Calculated properties

| Crystal | Theory | Coordination bond length Sb-F, central atom to ligand [angstrom] | Intrinsic atomic orbital (IAO) charge of the central Sb atom [e] | Atoms-in-molecules (AIM) charge of the central Sb atom [e] |
|---|---|---|---|---|
| gaseous SbF2 | PBE0-D3(BJ) | 1.904 | 1.16 | 1.43 |